DFT results

a 2-atom Mn cluster on Cu(111), lowest flat-lying form / r2SCAN+rVV10 / shortest Mn-Mn distance within the cluster 2.84 Å / shortest distance to a surface Cu atom 2.50 Å / net Bader charge on the cluster 0.96 e / net Hirshfeld spin moment on the cluster 0.0 μB / adhesion energy against the free cluster frozen in this shape (positive if bound) 4.93 eV